Computed values

When RuS3Ti (C2/m, #12) is calculated with r²SCAN+rVV10, the V/N is 17.1 Å³ per atom.
When SrPb3YbSnTe6 (P3m1) is calculated with r²SCAN+rVV10, the V/N is 33.9 Å³ per atom.